DFT results

With PBEsol, we obtain for PdNiO<sub>2</sub> in #166 ((0001) in-plane biaxial strain of -1%) an atomic volume of 10 Å³ per atom.
With PBEsol, we obtain for HfTiAuCu in #99 (remark: doubtful: it relaxed to a cell whose proportions differ from the given one's by over 8%) an atomic volume of 16 Å³ per atom.
With HSE12s, we obtain for Hf<sub>3</sub>Pd in #123 an elastic tensor component C<sub>13</sub> of 109.3 GPa, an elastic tensor component C<sub>33</sub> of 128.5 GPa, an elastic tensor component C<sub>44</sub> of 72.92 GPa, an isotropic Poisson ratio (VRH) of 0.329, a speed of sound (longitudinal, polycrystalline) of 3.739 km/s and a S-wave velocity of the polycrystalline material of 1.889 km/s.
With evGW@r²SCAN, we obtain for Cs<sub>3</sub>Rb<sub>2</sub>LiSb<sub>2</sub> in #166 a computed band gap of 2.1 eV.
With PBEsol, we obtain for CsK2Au3 in P4/mmm a G<sub>VRH</sub> of 8.15 GPa, a Hill Young's modulus E<sub>H</sub> of 21.20 GPa, an elastic tensor component C<sub>11</sub> of 26.04 GPa, an elastic tensor component C<sub>12</sub> of 13.57 GPa, an elastic tensor component C<sub>13</sub> of 15.40 GPa and an elastic tensor component C<sub>33</sub> of 19.85 GPa.
Calculations on Sc<sub>2</sub>TiGeO<sub>7</sub> in #8 with PET-OMAD-S (machine-learned potential) (remark: doubtful: the cell and its end members may not have kept one structure) yield a mixing enthalpy with respect to C2/m Sc<sub>2</sub>Ge<sub>2</sub>O<sub>7</sub> and C2/m Sc<sub>2</sub>Ti<sub>2</sub>O<sub>7</sub> of -6.853 meV atom⁻¹.
Calculations on ZrTi<sub>4</sub>VN<sub>6</sub> in #156 with PET-OMAD-S (machine-learned potential) yield a G<sub>VRH</sub> of 148.4 GPa, a Hill Young's modulus E<sub>H</sub> of 376.2 GPa, an elastic tensor component C<sub>11</sub> of 456.0 GPa, an elastic tensor component C<sub>12</sub> of 158.1 GPa, an elastic tensor component C<sub>13</sub> of 198.8 GPa and an elastic tensor component C<sub>33</sub> of 405.7 GPa.
With LDA, we obtain for CuInSiTe4 in I-4 an atomic volume of 29 Å³ per atom.